DFT results

KCd4As3 (P4/mmm) by r2SCAN+rVV10 -> net magnetization 0.0 μB/atom
Cs2K2Au2O (I4/mmm) by DFT (r2SCAN) -> net magnetization 0.0 μB/atom
Mn5Be7 (P-3m1) by DFT (r2SCAN) -> net magnetization 0.0 μB/atom
Ta3S2 (Aem2) by r2SCAN+rVV10 -> net magnetization 0.0 μB/atom
Sc3Co2Al4 (P-6) by DFT (r2SCAN) -> net magnetization 0.1 μB/atom
B5CN (C2) by DFT-PBE -> net magnetization 0.0 μB/atom
V3Mo2B6 (Cmmm) by DFT (r2SCAN) -> net magnetization 0.0 μB/atom
Cu2ZnO3 (F222) by DFT (r2SCAN) -> net magnetization 0.0 μB/atom
CsMnF5 (Immm) by r2SCAN+U -> net magnetization 0.0 μB/atom
Li3Bi (R3m) by DFT-PBE -> net magnetization 0.0 μB/atom
RbCu2F5 (Pmc21) by DFT (r2SCAN) -> net magnetization 0.0 μB/atom
Hg2HfF6 (C2/c) by r2SCAN+rVV10 -> net magnetization 0.0 μB/atom
YB2Se (I4/mmm) by DFT-PBE -> net magnetization 0.0 μB/atom
RbTiTe2 (R3m) by r2SCAN+rVV10 (remark: the magnetic order is undecided) -> net magnetization 0.0 μB/atom
Tl4V2O7 (P-3m1) by DFT-PBE -> net magnetization 0.0 μB/atom
LiSrAuC4 (C2) by DFT (r2SCAN) -> net magnetization 0.0 μB/atom
Na2MnTeO6 (R3) by DFT (r2SCAN) -> net magnetization 0.0 μB/atom
Cs4CaCdSe4 (I-4) by r2SCAN+rVV10 -> net magnetization 0.0 μB/atom
BaBe2(PO4)2 (P-3) by DFT (r2SCAN) -> net magnetization 0.0 μB/atom
Ta2WIr3Ge3 (Imm2) by DFT-PBE -> net magnetization 0.0 μB/atom
HgThTe (P4/nmm) by r2SCAN+rVV10 (remark: the magnetic order is undecided) -> net magnetization 0.0 μB/atom
FePtGe2 (Pmn21) by DFT (r2SCAN) -> net magnetization 0.0 μB/atom
Mo5Ge3 (I4/mcm) by DFT (r2SCAN) -> net magnetization 0.0 μB/atom
CoIn3 (P42/mnm) by DFT-PBE -> net magnetization 0.0 μB/atom
SrTl (Pm-3m) by DFT (r2SCAN) -> net magnetization 0.0 μB/atom
ordered Ba0.75Sr0.25I2 (I4/mmm) by DFT (r2SCAN) -> net magnetization 0.0 μB/atom
ZrMn2P2 (I4/mmm) by DFT (r2SCAN) -> net magnetization 0.0 μB/atom
Li5La6O6I13 (Cm) by DFT (r2SCAN) -> net magnetization 0.0 μB/atom
ZrCuP (Pnma) by DFT (r2SCAN) -> net magnetization 0.0 μB/atom
NaHSe (Ama2) by r2SCAN+rVV10 -> net magnetization 0.0 μB/atom
AgTaS2 (P63mc) by DFT (r2SCAN) -> net magnetization 0.0 μB/atom
YRhP (P63/mmc) by DFT-PBE -> net magnetization 0.0 μB/atom